Simulation summary

orthorhombic Ca<sub>2</sub>YRh (Amm2) by r2SCAN+rVV10 → CIELAB lightness L* 77, color coordinate a* 2, color parameter b* 5, chroma C* 6
monoclinic Sc<sub>3</sub>Ir<sub>7</sub>P<sub>4</sub> (C2/m) by r²SCAN → avg. Im ε<sub>inter</sub> for λ from 800 to 2500 nm 23
LiCa2Pd3 (R-3m) by r²SCAN → unscreened Drude plasma energy 4.42 eV, minimum unscreened plasma energy over polarizations 3.71 eV, lowest plasmon energy 7.68 eV, −Re(ε)/Im(ε) at a wavelength of 633 nm 0.27, solar absorptance α<sub>s</sub> (opaque) 42 %, visible transmittance T<sub>vis</sub> at a film thickness of 10 nm 38 %
K3La2CeTe6 (C2/m) by r2SCAN+rVV10 → E(VB) − E(VB−1) in the spin channel of the valence-band maximum 0.82 eV, energy separation between the spin-up and spin-down valence-band maxima 0.79 eV
tetragonal CoGaSn<sub>2</sub>Te (P4/mmm) by r²SCAN → shortest Co–Ga distance 2.32 Å, shortest Co–Sn distance 2.49 Å, shortest Sn–Te distance 3.40 Å
ZrTi4Zn (P4/mmm) by r²SCAN → density of states at the Fermi level 1.09 per eV per atom
Rb4US5 (I4) by r2SCAN+rVV10 → Rb 4p PDOS per atom integrated over occupied states 6.0, DOS-weighted average of E − E<sub>VBM</sub> over occupied Rb 4p states -10.09 eV, U 6d PDOS per atom integrated over occupied states 2.9, U 5f PDOS per atom integrated over occupied states 2.7, DOS-weighted average of E − E<sub>VBM</sub> over occupied U 5f states -1.04 eV, S 3p PDOS per atom integrated over occupied states 4.7
monoclinic Na<sub>3</sub>SbO<sub>4</sub> (P2/c) by r²SCAN → stiffness coefficient c<sub>46</sub> -15.9 GPa
orthorhombic Sr<sub>5</sub>P<sub>4</sub> (Cmce) by r2SCAN+rVV10 → K<sub>0</sub> 47 GPa
orthorhombic BiSbSe3 (Pnma) by r2SCAN+rVV10 → Pugh's ductility index (B/G) 1.95, speed of longitudinal sound waves 2.74 km/s, shear wave velocity 1.51 km/s, average elastic wave velocity v<sub>m</sub> 1.69 km/s, Debye temperature θ<sub>D</sub> 165 K, minimum lattice contribution to the thermal conductivity 0.35 W/mK
Zr5Si3Bi (P63/mcm) by r²SCAN → reflectivity for light of wavelength 450 nm 47 %, reflectivity for light of wavelength 550 nm 48 %, reflectivity for light of wavelength 633 nm 56 %, reflectivity for light of wavelength 650 nm 56 %
monoclinic K<sub>3</sub>Ta<sub>2</sub>AsS<sub>11</sub> (Cc) by r²SCAN → S 3p PDOS per atom integrated over occupied states 4.5, DOS-weighted average of E − E<sub>VBM</sub> over occupied S 3p states -2.54 eV
BaNi2F6 (P-31m) by r2SCAN+U → formation energy -2.9 eV/atom
tetragonal TaNbRhAu (P4mm) by r²SCAN → average Bader charge of Ta 0.95 e, average Bader charge of Nb 0.82 e, average Bader charge of Rh -0.85 e, average Bader charge of Au -0.93 e
orthorhombic YbPdIn<sub>2</sub> (Cmcm) by r²SCAN → stiffness coefficient c<sub>11</sub> 112 GPa, stiffness coefficient c<sub>12</sub> 56.2 GPa, stiffness coefficient c<sub>13</sub> 71.3 GPa, stiffness coefficient c<sub>22</sub> 105 GPa, stiffness coefficient c<sub>23</sub> 54.2 GPa, stiffness coefficient c<sub>33</sub> 97.1 GPa
cubic HfTi<sub>7</sub>N<sub>8</sub> (Fm-3m) by r²SCAN → principal EFG component V<sub>zz</sub> at the Hf site 0.00 ×10²¹ V/m²
Na2ZrSe3 (C2/m) by r2SCAN + spin-orbit coupling → valence-band Δ<sub>SO</sub> 0.41 eV, valence-band spin-splitting energy 0.00 meV, linear-in-k valence-band spin-splitting parameter 0.00 eV Å, CB spin splitting 0.00 meV, CB spin-splitting coefficient α 0.00 eV Å
tetragonal Ti<sub>5</sub>Pd<sub>4</sub>Pt (P4/mmm) by r²SCAN → DOS at E<sub>F</sub> with SOC 0.76 per eV per atom
orthorhombic K<sub>2</sub>SrTiO<sub>4</sub> (Pmn2<sub>1</sub>) by r²SCAN → effective mass of electrons 0.65 m₀
monoclinic TlFeCl<sub>4</sub> (P2<sub>1</sub>/m) by r2SCAN+U+rVV10 → effective mass of electrons 43.00 m₀
cubic Y<sub>4</sub>AsS<sub>3</sub> (Pm-3m) by r²SCAN → principal EFG component V<sub>zz</sub> at the As site 0.00 ×10²¹ V/m², principal EFG component V<sub>zz</sub> at the S site 0.62 ×10²¹ V/m², S-site field-gradient asymmetry parameter 0.00, size of the S NMR quadrupolar coupling C<sub>Q</sub> 1.03 MHz, highest ν<sub>NQR</sub>(S) 0.517 MHz
monoclinic Sr<sub>2</sub>PdZnN (P2<sub>1</sub>/m) by r²SCAN → ⟨V<sub>Bader</sub>⟩(Sr) 19.8 Å³, ⟨V<sub>Bader</sub>⟩(Pd) 34.9 Å³, ⟨V<sub>Bader</sub>⟩(Zn) 18.8 Å³, ⟨V<sub>Bader</sub>⟩(N) 19.2 Å³
VFeNiGa (I-4m2) by r²SCAN → interband imaginary permittivity ε″ at 3 eV 17, interband imaginary permittivity ε″ at 5 eV 7.6
orthorhombic Ta<sub>3</sub>Nb<sub>4</sub>Pd (Pmmm) by r²SCAN → interband imaginary permittivity ε″ at 3 eV 16, interband imaginary permittivity ε″ at 5 eV 16
Lu3Ni6Si2 (Im-3m) by r²SCAN → interband imaginary permittivity ε″ at 0.5 eV 91, interband imaginary permittivity ε″ at 0.75 eV 64, interband imaginary permittivity ε″ at 1 eV 31, interband imaginary permittivity ε″ at 1.25 eV 22, interband imaginary permittivity ε″ at 1.5 eV 34, interband imaginary permittivity ε″ at 2 eV 28
orthorhombic SrZn<sub>2</sub>Sb<sub>2</sub> (Amm2) by r2SCAN+rVV10 → solar absorptance α<sub>s</sub> (opaque) 61 %, visible transmittance T<sub>vis</sub> at a film thickness of 10 nm 32 %, width of the hyperbolic region 0.00 eV, avg. Im ε<sub>inter</sub> for λ from 800 to 2500 nm 1.6
orthorhombic Mg<sub>6</sub>Sn<sub>2</sub>Ge (Immm) by HSE06 → computed E<sub>g</sub>^dir 0.53 eV, computed E<sub>g</sub> (with SOC) 0.25 eV, computed min. direct gap (incl. SOC) 0.53 eV
tetragonal LaYCu<sub>2</sub>Bi<sub>4</sub> (P4mm) by r2SCAN+rVV10 → interband imaginary permittivity ε″ at 0.5 eV 47, interband imaginary permittivity ε″ at 0.75 eV 21, interband imaginary permittivity ε″ at 1 eV 15, interband imaginary permittivity ε″ at 1.25 eV 14, interband imaginary permittivity ε″ at 1.5 eV 17, interband imaginary permittivity ε″ at 2 eV 20
YCr4Fe8 (I4/mmm) by r²SCAN → Y 4d PDOS per atom integrated over occupied states 2.3, band center ε_4d − E<sub>F</sub> of occupied Y states -2.35 eV, Cr 3d PDOS per atom integrated over occupied states 5.2, band center ε_3d − E<sub>F</sub> of occupied Cr states -2.03 eV, Fe 3d PDOS per atom integrated over occupied states 6.7, band center ε_3d − E<sub>F</sub> of occupied Fe states -2.56 eV
orthorhombic Pd<sub>2</sub>PtIn (Pmmn) by r²SCAN → shortest Pd–Pt distance 2.77 Å, shortest Pd–In distance 2.79 Å
cubic LiTaOsSn (F-43m) by r²SCAN → formation energy -0.3 eV/atom
tetragonal BaCu<sub>6</sub>Si<sub>2</sub> (P4/mmm) by r²SCAN → ε′(633 nm) -8.5, absorptive part ε<sub>2</sub> of the complex permittivity for 633 nm light 13